Calculated properties

1. Ba3MgO (Pm-3m): SevenNet-l3i5 (machine-learned potential) volume 37.7 Å³ per atom
2. Rb2LiIrCl6 (I4/m): HSE06 (remark: doubtful) hole mass (harmonic mean over directions) 2.122 m_e
3. TiNbAl2 (P4/mmm): LDA energy of formation -0.39 eV per atom
4. Cd$_{4}$SeTe$_{3}$ (Pmm2): PBEsol lowest optical phonon at the zone centre (negative if imaginary) 32.47 cm⁻¹, mean lattice thermal conductivity at 300 K 4.329 W/(m K), mean lattice thermal conductivity at 300 K with a single isotope of each element 4.377 W/(m K)
5. In3AlPAs3 (Pmm2), at 2 GPa: HSE06 (remark: without LO-TO splitting) top optical phonon 398 cm⁻¹
6. rock-salt CaO (Fm$\bar{3}$m), +2% biaxial (110) strain at constant perpendicular cell length: PBEsol energy relative to the unstrained cell 8.561 meV/atom, mean in-plane stress, positive in tension 5.173 GPa
7. CsYIn$_{2}$BrCl$_{5}$ (P1): PBEsol bulk modulus 10 GPa
8. 1T-VS2 (P-3m1): PBEsol+DMFT largest lasting moment of a d shell in the paramagnet 0.451 μB, largest instantaneous moment of a d shell 1.837 μB, mass enhancement of the quasiparticles 1.445